Computed values

* Tl3Se2O8 [No. 166]: r2SCAN+rVV10 N(E_F) with SOC 0.19 per eV per atom
* Zn5Ir6Zr [No. 65]: DFT-r2SCAN N(E_F) with SOC 0.40 per eV per atom, cohesive energy including spin-orbit coupling 4.64 eV per atom
* Al3Cu2FeZrHf2 [No. 38]: DFT-r2SCAN N(E_F) with SOC 0.69 per eV per atom, cohesive energy including spin-orbit coupling 4.93 eV per atom
* Pt8NiLa3 [No. 8]: DFT-r2SCAN N(E_F) with SOC 0.61 per eV per atom, cohesive energy including spin-orbit coupling 5.66 eV per atom
* Zr2Co2Ir2ZnIn [P-4m2]: DFT-r2SCAN N(E_F) with SOC 0.29 per eV per atom
* Hf3AsN [Cmcm]: DFT-r2SCAN N(E_F) with SOC 0.27 per eV per atom
* Y8Si3AsTe4 [No. 166]: r2SCAN+rVV10 N(E_F) with SOC 0.17 per eV per atom
* GaZnIr2Sr2 [No. 72]: DFT-r2SCAN N(E_F) with SOC 0.23 per eV per atom